Computed values

Q: What does r²SCAN+rVV10//rev-vdW-DF2 give for atomic Cl adsorbed on Ni/Si-terminated NiSi(111) precovered with 1.9 Me-amd per nm² (1.54 nm² cell, Me-amd: N,N'-dimethylacetamidinate) (remark: the same calculation in rev-vdW-DF2 missed its lab check on clean surfaces; the layer rearranges into a higher form than its reference, and a lower one may exist; the search may have missed a lower arrangement of the layer; the clean surface's cell may differ in width)?
A: The adsorption energy relative to that on the clean surface (positive = destabilized) is 0.27 eV.